Simulation summary

[DFT-r2SCAN] Hf1 Mo6 Nb5 [Immm, orthorhombic]: volume-specific absorption cross-section σ_abs/V of a small sphere in H₂O (400–700 nm) = 12 μm²/μm³, volume-specific absorption cross-section σ_abs/V of a small sphere in H₂O (700–1350 nm) = 3.9 μm²/μm³
[r2SCAN+rVV10] Ba2 Ca2 O1 P2 [I4/mmm, tetragonal]: bulk elastic modulus = 55 GPa
[r2SCAN+SOC] Li2LaAtO6 [R-3]: spin splitting of the valence band = 0.00 meV, spin-splitting coefficient α_VB = 0.00 eV Å, SOC-induced conduction-band spin splitting = 0.00 meV, spin-splitting strength α in the conduction band = 0.00 eV Å
[DFT-r2SCAN] Gd2FeCo2 [Immm]: imaginary part of the interband dielectric function at 0.5 eV = 50, imaginary part of the interband dielectric function at 0.75 eV = 47, imaginary part of the interband dielectric function at 1 eV = 34, imaginary part of the interband dielectric function at 1.25 eV = 25, imaginary part of the interband dielectric function at 1.5 eV = 24, imaginary part of the interband dielectric function at 2 eV = 18